DFT results

In$_5$GaAl$_2$As$_8$ (indium gallium aluminum arsenide) in Pm, No. 6, neutral indium vacancy defect (site 3 of 5), periodic cell with 32 atoms; DFT (LDA); calculated occupied-unoccupied gap: 0.000 eV
MoO$_3$-II, bismuth substitutional on molybdenum, with 25% bismuth; rVV10; calculated occupied-unoccupied gap: 0.325 eV
hexagonal perovskite Nb$_4$Ba$_5$O$_{15}$, aluminum substitutional on niobium (3-fold site), 1/4 substitution; M06-2X; calculated occupied-unoccupied gap: 4.063 eV; total spin magnetic moment of the cell: 2 Bohr magnetons; max. atomic spin moment m$_s$: 0.566 Bohr magnetons
SnPb$_7$Se$_3$Te$_5$ in P1, No. 1, indium substitutional on lead (site 2 of 7), 1/14 substitution; DFT-PBEsol; calculated occupied-unoccupied gap: 0.000 eV
Ga3Al5As4Sb4 in P1; DFT-PBEsol; calculated occupied-unoccupied gap: 0.026 eV
TiPdSi (titanium palladium silicide) in Pnma, No. 62, indium substitutional on silicon, 1/8 substitution; hybrid DFT (HSE06); calculated occupied-unoccupied gap: 0.000 eV
trirutile-type Bi$_2$MgO$_6$; r2SCAN+SOC; calculated occupied-unoccupied gap: 0.146 eV
Ga$_5$InP$_3$Sb$_3$ in P1, No. 1, neutral antisite antimony on the gallium sublattice (site 5 of 5), periodic cell with 24 atoms; hybrid DFT (HSE06); calculated occupied-unoccupied gap: 0.000 eV
BaRuO4F in C2/m, N substituting for O (site 3 of 3), 1 in 16; hybrid DFT (HSE06); calculated occupied-unoccupied gap: 1.526 eV; total spin magnetic moment of the cell: 3 Bohr magnetons; max. atomic spin moment m$_s$: 0.537 Bohr magnetons
Al$_5$GaAs$_2$Sb$_4$ in P3m1, No. 156, neutral arsenic vacancy defect (site 2 of 2), periodic cell with 48 atoms; hybrid DFT (HSE06); calculated occupied-unoccupied gap: 0.000 eV
YScCu$_2$Te$_4$ (yttrium scandium copper telluride) in P2/m, No. 10; optPBE-vdW; calculated occupied-unoccupied gap: 0.195 eV
wolframite-type TaGaO$_4$ in P2/c, No. 13, nickel substitutional on gallium, with 25% nickel; PBEsol+SOC; calculated occupied-unoccupied gap: 0.000 eV
BeP$_2$ (beryllium phosphide) in C2/c, No. 15, magnesium substitutional on phosphorus (site 2 of 5), 1/32 substitution; DD-RSH-CAM (remark: doubtful: the run may have ended in a false, metastable or unconverged electronic or spin state); calculated occupied-unoccupied gap: 0.000 eV; total spin magnetic moment of the cell: 0.500 Bohr magnetons; max. atomic spin moment m$_s$: 0.040 Bohr magnetons
BaV$_3$O$_8$ (barium vanadium oxide) in P2$_1$/m, No. 11, fluorine substitutional on oxygen (site 3 of 6), 1/32 substitution; hybrid DFT (HSE06); calculated occupied-unoccupied gap: 2.449 eV; total spin magnetic moment of the cell: 5 Bohr magnetons; max. atomic spin moment m$_s$: 0.772 Bohr magnetons
NbTaAsP in Pc, No. 7, titanium substitutional on tantalum (site 1 of 2), 1/8 substitution; hybrid DFT (HSE06); calculated occupied-unoccupied gap: 0.000 eV
Cu2CdSnTe4 in I-42m, Mo substituting for Cd, 1 in 4; N12 (remark: doubtful: the moment doesn't fit the electron count, so bands are partly filled on this k-mesh); calculated occupied-unoccupied gap: 0.000 eV
GaInAsSb in Cm, No. 8, tellurium substitutional on antimony (next to 2 Ga and 2 In), with 11.1% tellurium; r2SCAN+D3(BJ)-ATM; calculated occupied-unoccupied gap: 0.000 eV
In2GaSb3 in P3m1; vdW-DF-cx; calculated occupied-unoccupied gap: 0.000 eV
In$_2$AgPSe$_2$ in I$\bar{4}$m2, No. 119, sulfur substitutional on selenium, 1/10 substitution; AM05; calculated occupied-unoccupied gap: 0.027 eV
ReO3-type WO$_3$, cadmium substitutional on tungsten, 1/8 substitution; SCAN+rVV10; calculated occupied-unoccupied gap: 0.000 eV
InGa$_3$Al$_4$P$_8$ (indium gallium aluminum phosphide) in R3m, No. 160, lead substitutional on aluminum (site 2 of 4), 1/12 substitution; hybrid DFT (HSE06); calculated occupied-unoccupied gap: 0.000 eV
In$_4$Ga$_3$Sb$_7$ (indium gallium antimonide) in Imm2, No. 44, neutral gallium vacancy defect (site 2 of 3), periodic cell with 28 atoms; DFT (LDA); calculated occupied-unoccupied gap: 0.000 eV
Al7P6As in R3m, neutral P vacancy (site 3 of 6), 56-atom cell; TASK; calculated occupied-unoccupied gap: 0.000 eV
Zn$_5$Cd$_3$S$_4$Se$_4$ in P3m1, No. 156, neutral zinc self-interstitial, periodic cell with 48 atoms; PBEsol0; calculated occupied-unoccupied gap: 1.422 eV
Mg$_2$CdZnO$_4$ (magnesium cadmium zinc oxide) in P$\bar{4}$m2, No. 115, neutral zinc vacancy defect, periodic cell with 32 atoms; DFT-PBEsol; calculated occupied-unoccupied gap: 0.000 eV
HfZrO4 in I41md, neutral Zr vacancy, 48-atom cell; DSH; calculated occupied-unoccupied gap: 3.821 eV; total spin magnetic moment of the cell: 4 Bohr magnetons; max. atomic spin moment m$_s$: 0.878 Bohr magnetons
MgMoN2 in P63/mmc, Sc substituting for Mg, 1 in 8; hybrid DFT (HSE06); calculated occupied-unoccupied gap: 0.000 eV
Cr$_3$Mn$_3$O$_8$ (chromium manganese oxide) in C2/m, No. 12, tantalum substitutional on chromium (site 1 of 2), 1/6 substitution; DFT-PBEsol (remark: not the ground state); calculated occupied-unoccupied gap: 0.000 eV
Ga$_7$As$_2$Sb$_5$ in Cm, No. 8; hybrid DFT (HSE06); calculated occupied-unoccupied gap: 0.100 eV
CaSrNI in R3m, No. 160, bismuth substitutional on calcium, 1/7 substitution; DD-r2SCANH; calculated occupied-unoccupied gap: 1.660 eV; total spin magnetic moment of the cell: 1 Bohr magnetons; max. atomic spin moment m$_s$: 0.137 Bohr magnetons
CuF$_3$ (copper fluoride) in P6$_3$22, No. 182; r2SCAN+D3(BJ)-ATM; calculated occupied-unoccupied gap: 0.000 eV
Ga3P2As in P3m1, Sn substituting for Ga (site 2 of 6), 1 in 24; hybrid DFT (HSE06); calculated occupied-unoccupied gap: 0.000 eV